DFT results

1. CuAl2O4 in Fd-3m: r²SCAN+rVV10 binding energy per atom relative to free atoms 5.86 eV per atom
2. B20 FeGe in P213: r²SCAN binding energy per atom relative to free atoms 4.16 eV per atom